{"compound": "Al₂Ga₅As₄Sb₃", "space_group": "R3m, rhombohedral", "system": "-1% equibiaxial strain in (10-10)", "method": "DFT (r2SCAN)", "lowest optical phonon at the zone centre (negative if imaginary) [cm⁻¹]": 31.64}
{"compound": "ScSb₂Se₂S₂Br", "space_group": "C2/m, monoclinic", "system": "uniaxially strained by +2% along [010], zero transverse strain", "method": "rVV10", "lowest optical phonon at the zone centre (negative if imaginary) [cm⁻¹]": 43.82}
{"compound": "AlB3P4", "space_group": "R3m", "method": "DFT-PBEsol", "lowest optical phonon at the zone centre (negative if imaginary) [cm⁻¹]": 96.55}
{"compound": "InIr₃", "space_group": "Pm-3m, cubic", "method": "SG4", "lowest optical phonon at the zone centre (negative if imaginary) [cm⁻¹]": 101.6}
{"compound": "K₂Sr₂AsPO₈", "space_group": "Amm2, orthorhombic", "method": "DFT (r2SCAN)", "lowest optical phonon at the zone centre (negative if imaginary) [cm⁻¹]": 60.25, "mean electronic relative permittivity": 2.653, "long-wavelength refractive index (mean over directions)": 1.629}
{"compound": "Hf₄Te₃Se", "space_group": "C2, monoclinic", "method": "DFT (r2SCAN)", "lowest optical phonon at the zone centre (negative if imaginary) [cm⁻¹]": 74.43}
{"compound": "Au₄SnSiBi₄", "space_group": "Pm, monoclinic", "system": "+0.75% equibiaxial strain in (001)", "method": "DFT-PBEsol", "lowest optical phonon at the zone centre (negative if imaginary) [cm⁻¹]": 11.94}
{"compound": "ZnBeS₂", "space_group": "I-42d, tetragonal", "method": "SevenNet-l3i5 (machine-learned potential)", "lowest optical phonon at the zone centre (negative if imaginary) [cm⁻¹]": 107.3}
{"compound": "Ga₄InP₃As₂", "space_group": "R3m, rhombohedral", "system": "+0.5% [11-20] uniaxial strain", "method": "DFT (r2SCAN)", "lowest optical phonon at the zone centre (negative if imaginary) [cm⁻¹]": 45.06}
{"compound": "Ge₇C₃", "space_group": "Imm2, orthorhombic", "method": "DFT (r2SCAN)", "lowest optical phonon at the zone centre (negative if imaginary) [cm⁻¹]": 65.95}
{"compound": "PtCu3", "space_group": "Pm-3m", "method": "DFT (r2SCAN)", "lowest optical phonon at the zone centre (negative if imaginary) [cm⁻¹]": 138.7}
{"compound": "CuGaAl", "space_group": "P4/nmm", "method": "DFT-PBEsol", "lowest optical phonon at the zone centre (negative if imaginary) [cm⁻¹]": 111.6, "resistivity from phonons at 300 K (in the basal plane) [μΩ cm]": 5.611, "resistivity from phonons at 300 K (along c) [μΩ cm]": 6.194, "electron-phonon coupling constant λ": 0.334, "electrons' mean free path at 300 K [nm]": 16.97}
{"compound": "GePTe₃", "space_group": "R-3, rhombohedral", "method": "r2SCAN+D3(BJ)", "remark": "doubtful: it relaxed to a cell whose proportions differ from the given one's by over 8%", "lowest optical phonon at the zone centre (negative if imaginary) [cm⁻¹]": 31.50}
{"compound": "PbAlMn", "space_group": "I4mm, tetragonal", "method": "DFT (LDA)", "remark": "doubtful: it relaxed to a cell whose proportions differ from the given one's by over 8%", "lowest optical phonon at the zone centre (negative if imaginary) [cm⁻¹]": 59.26}
{"compound": "monoclinic Cu₂SiS₃", "space_group": "Cc, monoclinic", "system": "+5.4% shear, axes [010] and [100]", "method": "DFT (r2SCAN)", "lowest optical phonon at the zone centre (negative if imaginary) [cm⁻¹]": 69.12}
{"compound": "Pt₂NaTe₃", "space_group": "R-3m, rhombohedral", "method": "hybrid DFT (HSE06)", "lowest optical phonon at the zone centre (negative if imaginary) [cm⁻¹]": 52.84}
{"compound": "GaCo₃Sc₂", "space_group": "R-3m, rhombohedral", "system": "-0.5% [1-100] uniaxial strain", "method": "DFT-PBEsol", "lowest optical phonon at the zone centre (negative if imaginary) [cm⁻¹]": 96.32}
{"compound": "Rb2NaAgTiSe4", "space_group": "C222", "system": "at 4 GPa", "method": "DFT-PBEsol", "lowest optical phonon at the zone centre (negative if imaginary) [cm⁻¹]": 19.59}
{"compound": "Rh₃AsP", "space_group": "I2₁2₁2₁, orthorhombic", "system": "+2.4% (100) biaxial strain, out-of-plane dimension fixed", "method": "DFT-PBEsol", "lowest optical phonon at the zone centre (negative if imaginary) [cm⁻¹]": -71.46}
{"compound": "SnV₄Te₈", "space_group": "F-43m, cubic", "method": "DFT-PBEsol", "lowest optical phonon at the zone centre (negative if imaginary) [cm⁻¹]": 56.88}
{"compound": "Bi₂O₂S", "space_group": "P-3m1, trigonal", "method": "DFT (r2SCAN)", "lowest optical phonon at the zone centre (negative if imaginary) [cm⁻¹]": 65.44}
{"compound": "BeCd₂MgSSe₃", "space_group": "Pm, monoclinic", "method": "hybrid DFT (HSE06)", "lowest optical phonon at the zone centre (negative if imaginary) [cm⁻¹]": 28.60}
{"compound": "Zr5MoC2N4", "space_group": "P-6m2", "method": "DFT-PBEsol", "lowest optical phonon at the zone centre (negative if imaginary) [cm⁻¹]": 69.75, "resistivity from phonons at 300 K (in the basal plane) [μΩ cm]": 39.70, "resistivity from phonons at 300 K (along c) [μΩ cm]": 61.08, "electron-phonon coupling constant λ": 0.417, "electrons' mean free path at 300 K [nm]": 5.397}
{"compound": "Sr2AlO4", "space_group": "I4/mmm", "method": "SevenNet-0 (machine-learned potential)", "lowest optical phonon at the zone centre (negative if imaginary) [cm⁻¹]": 108.7}
{"compound": "Al4GeSiO10", "space_group": "Amm2", "method": "DFT-PBEsol", "lowest optical phonon at the zone centre (negative if imaginary) [cm⁻¹]": 162.4, "mean electronic relative permittivity": 3.287, "long-wavelength refractive index (mean over directions)": 1.813}
{"compound": "TaTi4CN4", "space_group": "P3m1", "method": "SevenNet-0 (machine-learned potential)", "lowest optical phonon at the zone centre (negative if imaginary) [cm⁻¹]": 69.27}
{"compound": "AlCd₂NaS₄", "space_group": "I-42m, tetragonal", "method": "vdW-DF3-opt2", "lowest optical phonon at the zone centre (negative if imaginary) [cm⁻¹]": 58.26}
{"compound": "Au₃Nb", "space_group": "P4/mmm, tetragonal", "method": "DFT-PBEsol", "lowest optical phonon at the zone centre (negative if imaginary) [cm⁻¹]": 67.22}
{"compound": "AuCsO₂", "space_group": "C2/m, monoclinic", "method": "SevenNet-l3i5+D3(BJ) (machine-learned potential)", "lowest optical phonon at the zone centre (negative if imaginary) [cm⁻¹]": 46.53}
{"compound": "Ca₂RbCsP₂", "space_group": "P4mm, tetragonal", "method": "PET-MAD-S 1.6 (machine-learned potential)", "lowest optical phonon at the zone centre (negative if imaginary) [cm⁻¹]": 54.13, "mean lattice thermal conductivity at 300 K [W/(m K)]": 2.000, "lattice thermal conductivity across the c axis at 300 K [W/(m K)]": 2.632, "lattice thermal conductivity along the c axis at 300 K [W/(m K)]": 0.734, "mean lattice thermal conductivity at 300 K with a single isotope of each element [W/(m K)]": 2.020}
{"compound": "Na3CdF6", "space_group": "R3", "method": "DFT-PBEsol", "lowest optical phonon at the zone centre (negative if imaginary) [cm⁻¹]": 118.7}
{"compound": "Al₄AsSb₃", "space_group": "P-4m2, tetragonal", "method": "DFT-PBEsol", "lowest optical phonon at the zone centre (negative if imaginary) [cm⁻¹]": 55.20}